Calculations on Cd8S2Te5Se (P1, No. 1) with r²SCAN+SOC (remark: doubtful: it includes the strain energy of another functional's geometry) yield an E_mix (ref. Cd4SSe3 and Cd4STe3, both Pmn21) of 3.152 meV/atom.